Computed values

1. YUCl6 (R-3): r²SCAN+U effective mass of conduction electrons within the a–b plane 4.0 m_e, electron effective mass along the c axis 4.4 m_e
2. CsCeAgSe3 (P21/m): r²SCAN+rVV10 electron effective mass along [010] 34 m_e
3. Li2PdP4O12 (P-1): r2SCAN electron effective mass at 16° from [1−10] 12 m_e
4. YCuO3 (Pbcm): r2SCAN electron effective mass along the c axis 1.1 m_e, a-axis electron effective mass 9.0 m_e, electron effective mass along [010] 18 m_e
5. C16H12FIO2S (P-1): r²SCAN+rVV10 electron effective mass at 21° from the a axis 5.3 m_e, electron effective mass at 23° from [01−1] 16 m_e, electron effective mass at 9° from [1−1−1] 20 m_e
6. LaMnInTe3 (Pnma): r²SCAN+rVV10 a-axis electron effective mass 2.4 m_e, electron effective mass along the c axis 2.8 m_e, electron effective mass along [010] 4.2 m_e
7. Li6V2O7 (P-1): r²SCAN+U electron effective mass at 8° from [10−1] 2.7 m_e, electron effective mass at 21° from [1−11] 8.6 m_e, electron effective mass at 11° from [111] 22 m_e
8. Mn3OF6 (P1): r²SCAN+U electron effective mass at 6° from [011] 15 m_e, electron effective mass at 16° from [1−11] 18 m_e, electron eff. mass (26° off the (100) normal) 32 m_e